orthorhombic RbCdBrCl2 (Imma)
functional: DFT (r2SCAN)
ρ: 3.92 g/cm³
signed distance to the hull of all other phases (positive above): 21 meV/atom
cohesive energy E_c: 2.80 eV atom⁻¹

tetragonal K2BeC4 (I-42d)
functional: DD-r²SCANH
bandgap difference (lowest direct − fundamental, DD-r2SCANH): 0.00 eV

hexagonal Zr4C3S (P6_3/mmc)
functional: DFT (PBE)
net spin moment: 0.00 Bohr magnetons per atom

Zr2Co (I4/mcm), no spin
functional: DFT (r2SCAN)
ρ: 7.27 g/cm³
DOS at E_F: 1.04 per eV per atom

MgGa2Te4 (P21)
functional: r²SCAN+rVV10
net spin moment: 0.00 Bohr magnetons per atom

RbCu4Cl5 (I-4)
functional: hybrid DFT (HSE06)
net spin moment: 0.00 Bohr magnetons per atom

monoclinic Ni2Se3S (P2_1)
functional: r²SCAN+rVV10
net spin moment: 0.00 Bohr magnetons per atom

GdLuO3 (Pnma)
functional: hybrid DFT (HSE06)
theoretical smallest direct gap: 6.08 eV